- (001)-oriented Na4CuSc2In3ZrS12 surface (space group #11): r2SCAN+rVV10 surface energy per unit area 0.38 J m⁻²
- GaAlIr2Te8 (space group #10): DFT-HSE06 calculated band gap 0.00 eV
- Ca2Si3O8 (space group #14): DFT-r2SCAN stabilization energy due to electron self-trapping 0.59 eV, separation between the self-trapped electron level and the bottom of the conduction band 3.65 eV
- HfMo6S14I4Br2Cl6 (space group C2/m): r2SCAN+D4 shear modulus 4 GPa, Young's modulus of elasticity 12 GPa